Computed values

- monoclinic C6H8N2S4 (P21/c, monoclinic): r2SCAN+rVV10 hole eff. mass (a direction) 2.1 m_e, hole eff. mass (b direction) 7.2 m_e, out-of-plane hole effective mass (⊥ ab) 17 m_e